{"formula": "monoclinic ordered NaIn0.5Al0.5Sn2", "sg": "Cc", "case": "(100) slab", "xc": "r2SCAN+rVV10", "surface energy γ [J/m²]": 0.70}
{"formula": "rhombohedral Hf2Al4C5", "sg": "R-3m", "case": "(0001) slab", "xc": "r2SCAN+D4", "surface energy γ [J/m²]": 1.34}
{"formula": "orthorhombic YCuGaSi", "sg": "Cmcm", "case": "(151) slab", "xc": "DFT (r2SCAN)", "surface energy γ [J/m²]": 1.46}
{"formula": "CsRbKSb", "sg": "F-43m", "case": "(111) surface, another cut", "xc": "r2SCAN+rVV10", "remark": "may be polar", "surface energy γ [J/m²]": 0.36}
{"formula": "hexagonal HgSn4", "sg": "P6/mmm", "case": "(11-20) slab", "xc": "DFT (r2SCAN)", "surface energy γ [J/m²]": 0.36}
{"formula": "orthorhombic Zn3Ga2Te4", "sg": "Pmm2", "case": "(100) slab", "xc": "r2SCAN+rVV10", "remark": "may be polar", "surface energy γ [J/m²]": 0.53}
{"formula": "monoclinic Zr2CuGa3", "sg": "Cm", "case": "(001) slab", "xc": "DFT (r2SCAN)", "surface energy γ [J/m²]": 1.65}
{"formula": "orthorhombic CuPd2O3", "sg": "Cccm", "case": "(310) slab", "xc": "r2SCAN+rVV10", "surface energy γ [J/m²]": 1.62}
{"formula": "rhombohedral LaFe3IrSb12", "sg": "R-3", "case": "(10-11) slab, spin-unpolarized", "xc": "DFT (r2SCAN)", "remark": "may be polar", "surface energy γ [J/m²]": 1.08}
{"formula": "cubic Ag3Sn2Ge3P6", "sg": "I-43m", "case": "(110) slab", "xc": "r2SCAN+rVV10", "surface energy γ [J/m²]": 1.01}
{"formula": "monoclinic Ba3Tb4O9", "sg": "P21", "case": "(11-1) slab", "xc": "DFT (r2SCAN)", "remark": "perhaps lowered by a distortion", "surface energy γ [J/m²]": 0.89}
{"formula": "trigonal Zr4CN3", "sg": "P-3m1", "case": "(10-12) slab", "xc": "DFT (r2SCAN)", "surface energy γ [J/m²]": 2.12}
{"formula": "cubic Ba2HgTaO6", "sg": "Fm-3m", "case": "(311) slab", "xc": "r2SCAN+rVV10", "surface energy γ [J/m²]": 1.01}
{"formula": "tetragonal ScSi", "sg": "I41/amd", "case": "(001) slab", "xc": "DFT (r2SCAN)", "surface energy γ [J/m²]": 1.21}
{"formula": "cubic CoScTe", "sg": "F-43m", "case": "(331) slab, spin-unpolarized", "xc": "DFT (r2SCAN)", "remark": "may be polar", "surface energy γ [J/m²]": 1.39}
{"formula": "tetragonal BeWO4", "sg": "I-4", "case": "(112) slab", "xc": "r2SCAN+rVV10", "surface energy γ [J/m²]": 0.48}